| crystal | symmetry | case | theory | remark | result |
|---|---|---|---|---|---|
| Ga4Se3S | Pmc21 | Br substituting for Se (site 3 of 3), 1 in 12 | r2SCAN+rVV10 | - | substitution energy 1.1 eV |
| HfPt2Se3Te3 | Cm | sheet, 1 layer | r2SCAN+D3(BJ) | doubtful | ionization potential 4.8 eV |
| Sc3Cu (100) | Pnma | film 9.2 angstroms in thickness | vdW-DF2 | - | work function 3.0 eV |
| HfTaGe (100) | P4/nmm | film 9.5 angstroms in thickness | HISS+SOC | - | computed band gap 0.0 eV |
| Sr4ZnIn3 (110) | P4/mmm | film 8.3 angstroms in thickness | r²SCAN | doubtful | density of states within about 0.2 eV of the Fermi level 0.793 states/eV per atom |
| Ag4Zn5 (100) | I4/mmm | film 8.2 angstroms in thickness | r2SCAN+SOC | - | computed band gap 0.0 eV |
| Ca2Pd6As3 | P-62m | - | r2SCAN+SOC | - | density of states within about 0.4 eV of the Fermi level 0.322 states/eV per atom |
| Pd2Cu13 | P-1 | - | optB88-vdW | - | density of states within about 0.4 eV of the Fermi level 0.300 states/eV per atom |
| Zr2NbBi (110) | P4/mmm | film 15.5 angstroms in thickness | AM05 | - | density of states within about 0.2 eV of the Fermi level 0.793 states/eV per atom |
| TbAgTe2 | P-421m | - | PBEsol+SOC | not the ground state | largest spin moment on one atom 5.644 μB; largest orbital moment on one atom, in size 1.838 μB |
| Zr5CuSb3 | P63/mcm | Au_{Cu} defect, on 1 of 4 sublattice sites | HSE06 | - | density of states within about 0.4 eV of the Fermi level 0.435 states/eV per atom |
| CaInAs (110) | P4/nmm | film 11.7 angstroms in thickness | HSE12 | - | density of states within about 0.2 eV of the Fermi level 0.185 states/eV per atom |
| Zr3Ti3GaSb2 | P-62m | Bi_{Sb} defect, on 1 of 6 sublattice sites | PET-OMAD-S (machine-learned potential) | - | substitution energy 0.9 eV |
| CaTiF6 | C2/m | - | HISS | - | computed band gap 8.2 eV |
| Co2Ni6SiGe3 | Pm | neutral Si_{Co} defect (next to 3 Ge, 8 Ni and 2 Si), supercell size: 24 atoms, reference: pure elements | LDA | doubtful: it includes the strain energy of another functional's geometry | formation energy 1.2 eV |
| LaRhSi2 (010) | P21/m | film 8.2 angstroms in thickness | HSEsol+SOC | doubtful: it includes the strain energy of another functional's geometry | surface energy 1.5 J/m2 |